Computed values

We ran HSE on CsHSeO4 [P21/c] and found that its theoretical band gap is 5.97 eV.
When SnBi2Se [P21/m] is calculated with HSE, the theoretical band gap is 0.00 eV.